First-principles data

With transition-state theory on optB88-vdW//r2SCAN+rVV10, we obtain for the reaction O-H* + Hf(MeCp)2Me2 → O-Hf(MeCp)Me2* + MeCpH (Hf(MeCp)2Me2 = dimethylbis(methylcyclopentadienyl)hafnium) on β-Si3N4(0001) with 6.0 OH and 6.0 NH per nm² (1.50 nm² cell, gas at 10 Pa) (remark: r2SCAN+rVV10 missed its lab check on sticking probabilities; a lower path may exist; the slab has a lower form; with estimated vibrations) a log10 of the net rate per site in s⁻¹, ignoring competing reactions (150 °C) of -9.9, a log10 of the net rate per site in s⁻¹, ignoring competing reactions (250 °C) of -8.3, a log10 of the net rate per site in s⁻¹, ignoring competing reactions (350 °C) of -7.3 and a log10 of the net rate per site in s⁻¹, ignoring competing reactions (450 °C) of -6.5. Calculations on the reaction [C2H3O2]* + HfCp2Cl2 → Cl* + [C2H3O2]Hf(C5H5)2Cl* (HfCp2Cl2 = dichlorobis(cyclopentadienyl)hafnium) at a full inhibitor layer of acetic acid (bound by AcOH → C2H3O2* + ½ H2; 7.6 per nm²), less one molecule per cell, on bare Ru(0001) slab (1.57 nm² supercell) with r2SCAN+rVV10 (remark: not checked against measurements; from a constrained structure, not a true saddle) yield a transition-state energy (relative to the separated reactants) of 1.40 eV and an activation barrier (from the adsorbed state) of 1.89 eV. Calculations on a freestanding (001)-oriented HfO2 thin film 4 cation layers thick, cut from the ferroelectric orthorhombic Pca2_1 phase (polar c axis, 2 O replaced by 2 F apiece on each surface per 26 Å² cell, faces labeled by the as-cut polarization) with one-shot HSE06 on r2SCAN+rVV10 orbitals and geometries (remark: not checked against measurements; the film left that phase as it relaxed, and what it became depends on the search) yield an excess energy per surface area (mean of both faces, relative to the crystal and free HF and H2O at 0 K) of -1.498 J/m² and an energy relative to the bulk monoclinic (P21/c) phase and free HF and H2O at 0 K of -540.8 meV per cation. Calculations on polar orthorhombic HfO2 (space group 29) with cation-site Al at 6.25% and compensating O vacancies on 1.56% of the O sublattice ((111) film, +1% biaxial strain, Hf30Al2O63 SQS cell, homogeneous polarization switching via Pbcm with O crossing the cation planes) with DFT-LDA (remark: the same calculation in r2SCAN+rVV10 missed its lab check; real films switch at far lower fields) yield an intrinsic coercive field from the path's steepest slope (forward) of 18.9 MV/cm and an intrinsic coercive field from the path's steepest slope (backward) of 19.0 MV/cm. Calculations on the gas-phase dissociation Mo(NtBu)2H2 → Mo(NtBu)2H + H with ωB97M-V//ωB97X-D3(BJ) (remark: not checked against measurements) yield a bond dissociation energy at 0 K of 3.05 eV. Calculations on the Er_Mo defect in molybdenite (molybdenum(IV) sulfide) (space group P6_3/mmc) with DD-RSH-CAM (remark: the carriers may be the host's own; this method missed its lab check; 4f levels left out) yield a transition level above valence band (-1/-2) of 0.86 eV and a transition level below conduction band (-1/-2) of 0.60 eV. Calculations on an O atom (bonded to 1 In, 1 Ga and 1 Zn; to 2 In, 1 Ga and 1 Zn without the defect; 2.94 Å from the defect) at an O vacancy (charge +2; the missing O was bonded to 2 In and 2 Zn; nearest metals In at 2.0 Å, Zn at 2.2 Å, Zn at 2.3 Å, Ga at 3.4 Å and Ga at 3.8 Å) in low-density amorphous structure of InGaZnO4 at 5.24 grams per cubic centimetre with HSE06 on r2SCAN geometries (remark: such values missed their lab check; a learned potential made the glass; includes a lasting rearrangement of the glass; the sign means little, as η is near 1) yield a quadrupole coupling C_Q of ¹⁷O of 2.61 MHz. Calculations on RhH(CO)3(a) → RhH(CO)2(a) + CO(a) on the rhodium (111) surface with RPBE//rev-vdW-DF2 (remark: this method puts whole depositions too far uphill) yield a reaction energy (each species adsorbed separately) of -0.19 eV. Calculations on the O_i defect in alpha-aluminium oxide (total magnetization (μB): 0 for q = 0, 1 for q = -1) with r²SCAN (remark: one charge is never the lowest (negative U); this method missed its lab check) yield a transition level above valence band (0/-1) of 3.69 eV and a transition level below conduction band (0/-1) of 3.46 eV. Calculations on a freestanding 0.61 nm thick membrane with (111) surface orientation, made of titanium mononitride (space group Fm-3m) (5-layer slab, Ti-terminated on both sides) with PBEsol on rescaled r2SCAN geometries yield a largest atomic magnetic moment of 0.72 μB, a lowest atomic magnetic moment (negative if opposed to the largest) of -0.05 μB and a net sum of the atomic magnetic moments (per 5-atom cell) of 1.39 μB. With r2SCAN+rVV10, we obtain for Sc-doped tetragonal (P42/nmc) Hf0.5Zr0.5O2 with Sc on 12.5% of cation sites and compensating vacancies on 3.12% of O sites (film constrained in plane to the (111) net of the polar phase, biaxially strained by +2%, own lowest-energy orientation, alloy modeled by one Hf14Zr14Sc4O62 SQS) (remark: this method missed its lab check; the tetragonal cell is distorted, and is tetragonal only on average) a mean static permittivity (at fixed strain) of 31.1, a static permittivity normal to the film (at fixed strain, with its fourfold axis at about 55° to the film's normal) of 26.7, a lowest principal static permittivity (at fixed strain) of 21.6, a middle principal static permittivity (at fixed strain) of 30.2 and a highest principal static permittivity (at fixed strain) of 41.4. With GGA-PBEsol, we obtain for wurtzite AlN with Mg on 4.17% of the cation sites and Ta on 2.08% of the cation sites (stress-free, one quasi-random Al45Mg2TaN48 cell, uniform polarization reversal through the layered hexagonal structure) (remark: the same calculation in r2SCAN+rVV10 missed its lab check; real films switch at far lower fields) an intrinsic coercive field from the path's steepest slope (forward) of 23.7 MV/cm and an intrinsic coercive field from the path's steepest slope (backward) of 23.8 MV/cm. With ωB97X-D3(BJ), we obtain for gaseous GaF2Cl (name: chlorodifluorogallium) a Ga-F distance (center to ligand) of 1.733 Å, a Ga-Cl distance of 2.093 Å, a Cl-Ga-F angle of 122 degrees and a F-Ga-F angle of 117 degrees. Calculations on Zr(NEtMe)4 adsorbed on fluorinated monoclinic ZrO2(-111), with 18.0 F per nm² (non-dissociative adsorption, θ = 0.75 nm⁻²) with r2SCAN+rVV10 (remark: the surface is metastable, as it has a lower form; a bond of the surface opens) yield a deformation energy of the surface of 2.67 eV, a deformation energy of the adsorbate of 1.78 eV, an interaction energy of the deformed adsorbate and surface of -6.53 eV and a nonlocal dispersion term of the adsorption energy of -0.77 eV. Calculations on the aqueous equilibrium [MoO3(OH)]⁻ + C2H4O2 ⇌ [MoO3(C2H3O2)]⁻ + H2O (ligand, in any protonation state: acetate) with ωB97M-V/SMD//B3LYP-D4 with no outer waters (remark: not checked against measurements, and ωB97M-V/SMD's mean absolute error on binding constants is 8.1 log units) yield a log10 of the equilibrium constant at 25 °C of -1.7 and a standard Gibbs energy of reaction at 25 °C of 9.9 kJ/mol. With HSE, we obtain for a Si dangling bond (backed by two O and one Si) with added Cl near the interface of SiO2 on Si0.75Ge0.25(110) strained to Si (a-SiO2 side of interface 1, d = 1.4 Å) (remark: one site in one model; the site was built around H, so may be tight; a lower structure may be missing; not checked against measurements) a passivation reaction energy (negative if exothermic) exchanging atoms with Cl2 molecules (Fermi level at mid-gap of Si0.75Ge0.25) of -2.73 eV and a passivation reaction energy (negative if exothermic) from HCl, releasing 1/2 H2 (Fermi level at mid-gap of Si0.75Ge0.25) of -1.75 eV. With GGA-PBEsol, we obtain for the [010]-oriented step edge on the aluminum-terminated (100) face of nickel monoaluminide (space group Pm-3m) (unreconstructed single-layer step, vicinal (401) surface, terrace width 11.4 Å, second most stable edge termination in PBEsol at mid-range chemical potentials, lowest-coordinated atom Al (CN 6), 0.5 excess Al atoms per period relative to bulk and terraces) (remark: the same calculation in r2SCAN+rVV10 missed its lab check; may include a rearrangement that the flat terrace's cell can't make) a step formation energy per period (chemical potentials midway between the pure elements' limits) of 541 meV, a step formation energy per length (chemical potentials midway between the pure elements' limits) of 188.9 meV/Å, a step formation energy per period (Ni-rich, at pure Ni's chemical potential) of 880 meV and a step formation energy per period (Al-rich, at pure Al's chemical potential) of 201 meV. With r²SCAN, we obtain for the H_i–Al_Ti complex in anatase (titania) (charge 0, C1 symmetry, atom: the defect's Al, with 6 O and 1 H as neighbours) an on-site force constant (stiffest axis, with all other atoms held) of 19.1 eV/Å², an on-site force constant (middle axis, with all other atoms held) of 17.6 eV/Å² and an on-site force constant (softest axis, with all other atoms held) of 15.8 eV/Å². Calculations on a Sn atom (in C4H12N2Sn, which has no bond to the surface; bonded to 2 N) of reacted Sn(NMe2)4 (split into C7H21N3Sn (with CH3 from the slab, with no bond to the surface) and C2H6N (on Si)) on α-cristobalite SiO2(101) with a surface Si–CH3 density of 4.9 nm⁻² (areal coverage of 0.61 per square nanometer) with PBEsol ΔSCF on r2SCAN+rVV10 geometries (remark: its lab check passed, but had no case like this; its calibration, in a metal, may not carry over; other products may be lower) yield a core-level Sn 3d5/2 binding energy (from the vacuum level of the adsorbate-free surface, calibrated to one measured line) of 489.99 eV. With RPBE on rescaled r2SCAN geometries, we obtain for one O atom captured by the Si monovacancy in titanium disilicide (space group Cmcm) (energetically most favorable Si site, O adjacent to 1 Si and 2 Ti, including the cost of creating the vacancy, H2O as O source with H2 as by-product, elemental Si reference) (remark: not checked against measurements) a solution energy (without zero-point energy) of 1.63 eV and a solution energy (with zero-point energy from r2SCAN) of 1.41 eV. With RPBE, we obtain for an As_2O≡Ga• centre near the interface of Al2O3 on cation-terminated In0.5Ga0.5As(001) (0.5 Å into the In0.5Ga0.5As from interface 2, the lower cation-terminated (001) face of In0.5Ga0.5As against Al2O3, total charge 0, reaction: Ga-H + H2O → Ga-OH + H2) (remark: one path at one site in one model; an end point may not be fully relaxed; not checked against measurements) an energy of the initial state relative to the neutral passivated site alone and H2O in the gas of 0.23 eV. With r2SCAN ΔSCF on r2SCAN+rVV10 geometries, we obtain for an N atom (in C6H18HfN3; bonded to 2 C and Hf, and to Al of the surface) of the adsorbed product of the step Hf(NMe2)4 → Hf(NMe2)3* + NMe2* on bare Al(111) (coverage 0.91 per nm²) (remark: its lab check passed, but had no case like this; the product may have lower forms) a core-level N 1s binding energy (from the Fermi level, calibrated to one measured line) of 399.04 eV. Calculations on CrB-type yttrium monosilicide (space group Cmcm) with r²SCAN (remark: not checked against measurements) yield a product ρλ of resistivity and mean free path (constant mean free path, along a) of 58.8 ×10⁻¹⁶ Ω m², a product ρλ of resistivity and mean free path (constant mean free path, along b) of 33.3 ×10⁻¹⁶ Ω m², a product ρλ of resistivity and mean free path (constant mean free path, along c) of 8.20 ×10⁻¹⁶ Ω m² and a product ρλ of resistivity and mean free path (constant mean free path, averaged over directions) of 17.8 ×10⁻¹⁶ Ω m². Calculations on the aqueous-phase hydrolysis of the Si-N linkage by water in the Si(NH2)3-N(CH3)SiH3 cluster representing SiCN (in neat water with 3 additional explicit waters, associative route) with ωB97M-V/C-PCM//B3LYP-D4 (remark: this method missed its lab check) yield a Gibbs energy of the reactant complex relative to the separated reactants (25 °C) of 20.4 kJ/mol, a Gibbs energy of the first transition state relative to the separated reactants (Si-O forms, 25 °C) of 90.4 kJ/mol, a Gibbs energy of the first intermediate relative to the separated reactants (adduct, 25 °C) of 12.5 kJ/mol, a Gibbs energy of the second transition state relative to the separated reactants (H transfer, 25 °C) of 39.5 kJ/mol, a Gibbs energy of the second intermediate relative to the separated reactants (adduct, 25 °C) of 25.7 kJ/mol and a Gibbs energy of the third transition state relative to the separated reactants (H transfer, 25 °C) of 68.6 kJ/mol.